Relaxed structures from a DFT study of SiH2I2 adsorbed on Si-terminated Mo3Si(110) precovered with 3.7 N(CH3)2 per nm²

They can include metastable forms and reference structures, such as a clean host or a free molecule. Learned potentials proposed many of the starting structures, and made any amorphous part.

A slab (C10H30Mo48N5Si24), relaxed in rev-vdW-DF2 with the first 32 atoms held:
117
Lattice="11.9807 0 0 -3.9936 11.2955 0 0 0 25" pbc="T T F"
Si 5.99 0 6
Si 9.984 1.412 6
Si 1.997 2.824 6
Si 5.99 4.236 6
Si -1.997 5.648 6
Si 1.997 7.06 6
Si 5.99 8.472 6
Si -1.997 9.884 6
Mo 0.499 0.706 6.865
Mo 3.494 0.706 6.865
Mo -0.499 3.53 6.865
Mo 8.486 3.53 6.865
Mo 4.493 6.354 6.865
Mo 7.488 6.354 6.865
Mo 0.499 9.178 6.865
Mo 3.494 9.178 6.865
Mo 7.987 0.706 7.729
Mo 5.99 2.118 7.729
Mo 3.994 3.53 7.729
Mo 1.997 4.942 7.729
Mo 0 6.354 7.729
Mo -1.997 7.766 7.729
Mo 7.987 9.178 7.729
Mo 5.99 10.589 7.729
Mo 1.498 2.118 8.594
Mo 10.483 2.118 8.594
Mo 6.489 4.942 8.594
Mo 9.485 4.942 8.594
Mo 2.496 7.766 8.594
Mo 5.491 7.766 8.594
Mo -1.498 10.589 8.594
Mo 1.498 10.589 8.594
Si 3.976 1.407 9.437
Si 7.987 2.83 9.449
Si -0.006 4.231 9.445
Si 3.998 5.658 9.428
Si 0.008 8.478 9.426
Si 3.984 9.879 9.422
Si -0.001 0.005 9.464
Si 7.997 7.051 9.454
Mo 9.448 0.621 10.319
Mo 6.529 0.778 10.323
Mo 5.425 3.452 10.312
Mo 2.541 3.625 10.322
Mo 1.445 6.257 10.306
Mo -1.433 6.421 10.332
Mo -2.543 9.146 10.332
Mo 6.537 9.229 10.322
Mo 0.002 2.133 11.141
Mo 5.98 6.346 11.13
Mo 3.995 7.755 11.133
Mo 1.986 9.185 11.126
Mo 0.003 10.611 11.146
Mo 2.001 0.711 11.169
Mo 9.982 3.528 11.154
Mo 7.986 4.939 11.178
Mo -0.431 7.917 11.993
Mo 4.41 10.444 11.981
Mo 4.461 2.054 12.084
Mo 7.523 2.153 12.054
Mo 3.542 5.022 12.11
Mo 8.479 7.767 12.059
Mo 7.524 10.619 12.115
Mo 0.405 4.847 12.161
Si 1.94 6.987 12.643
Si 9.917 1.365 12.715
Si 2.042 2.914 12.685
Si 5.94 4.165 12.69
Si -2.003 5.743 12.73
Si 6.016 8.475 12.828
Si 2.037 11.294 12.82
Si -2.023 9.906 12.89
N 10.7 0.473 14.122
N -0.917 5.284 14.154
H 0.438 1.686 14.313
H 10.367 3.302 14.33
H 3.741 0.459 14.382
H 7.833 7.085 14.534
H -0.379 7.31 14.534
N 5.883 7.881 14.493
H 1.637 8.912 14.466
H 4.909 10.696 14.524
N -1.67 10.214 14.606
N 2.191 10.936 14.555
H 3.891 8.466 14.67
C -0.206 1.049 14.931
H 6.554 5.902 14.893
H 7.001 1.534 14.986
C -1.283 4.124 14.976
C 6.856 6.966 15.038
C 5.807 11.064 15.048
C 2.97 0.125 15.092
C -0.489 6.353 15.07
H 4.175 6.756 15.075
C 4.601 7.782 15.147
H 2.274 0.972 15.236
H -2.668 8.475 15.215
C 1.75 9.717 15.206
H 0.387 0.234 15.357
C 6.508 0.695 15.502
H 0.487 6.099 15.516
H 6.321 10.196 15.49
H -0.409 3.803 15.563
H 9.876 4.379 15.673
C -2.2 9.365 15.656
H 0.782 9.836 15.721
H 9.476 0.458 15.849
H 11.362 1.644 15.765
H -1.234 6.487 15.875
H 5.605 1.093 16.007
H 2.486 9.403 15.969
H 6.999 7.139 16.122
H -0.545 11.231 16.067
H 4.683 8.039 16.222
H 7.186 0.312 16.285
H -1.396 9.034 16.343
H -2.965 9.875 16.277
